Calculated properties

Q: What does RPBE//rev-vdW-DF2 give for the reaction SiN(C(CH3)(NCH3))(CH3)* → Me-amd* + Si* on Si-terminated CoSi2(111) (Me-amd: N,N'-dimethylacetamidinate)?
A: The activation barrier from the adsorbed reactant is 1.84 eV.

Q: What does LAK on r2SCAN geometries give for an O atom (bonded to 2 Ga and 1 Zn; 2.65 Å from the defect) at an O vacancy (charge 0; the missing O was bonded to 2 Ga and 1 Zn; nearest metals Ga at 1.6 Å, Ga at 1.7 Å, Zn at 2.6 Å, Ga at 3.3 Å and Zn at 3.5 Å) in amorphous InGaZnO4 of low density (5.24 g/cm³) (remark: such values missed their lab check; a learned potential made the glass; the sign means little, as η is near 1)?
A: The quadrupole coupling C_Q of ¹⁷O is -4.04 MHz.

Task: estimate the LDA result for Hf0.5Zr0.5O2:(Al,Ta) in the polar Pca2₁ phase, on 6.25% and 6.25% of cation sites respectively (stress-free, one quasi-random Hf14Zr14Al2Ta2O64 cell) (remark: not checked against measurements).
Answer: Hill bulk modulus 219 GPa and Hill shear modulus 108 GPa

Q: What does rev-vdW-DF2 give for a single titanium adatom on a bare AlN(10-10) surface (remark: the same calculation in r2SCAN+rVV10 missed its lab check on barriers; the adatom is metastable, as it's lower once it enters or rearranges the surface; assumes that the spin changes freely along the path)?
A: The hopping diffusion barrier in the easiest direction is 0.827 eV and the hopping diffusion barrier in the second easiest direction is 2.625 eV.